According to RPBE, O at the Σ11 (113)[1-10] symmetric tilt grain boundary in bcc Mo (one solute atom per 0.99 nm²) (remark: the same calculation in r2SCAN missed its lab check) has a segregation energy from an interstitial site in bulk Mo (negative if bound) (most stable site) of -2.26 eV.
According to r²SCAN, carbon segregated at the Mo(001)∥TiN(001) coincidence interface (most stable interstitial site, solute density one per 0.79 nm², cells matched 8:9 at the surfaces, in-plane twist 45°, TiN strains -0.7% and -0.7%) (remark: not checked against measurements; an idealized interface, with no sites tried inside the TiN) has a segregation energy from an interstitial site in bulk Mo (negative if bound) of -2.23 eV.